Simulation summary

At the r2SCAN level, Ga-on-As substitution close to the Al$_{2}$O$_{3}$/In$_{0.5}$Ga$_{0.5}$As(001) interface, In$_{0.5}$Ga$_{0.5}$As cation-terminated (cation-terminated In$_{0.5}$Ga$_{0.5}$As(001)/Al$_{2}$O$_{3}$, lower face, interface 2, 7.9 Å inside the In$_{0.5}$Ga$_{0.5}$As, 2 Ga + 2 In site coordination) (remark: one site in one model; one charge is only metastable; not converged with the cell's size; the same calculation in HSE06 missed its lab check) shows an ε(+2/+1) − E$_{VBM}$, In$_{0.5}$Ga$_{0.5}$As of -0.44 eV.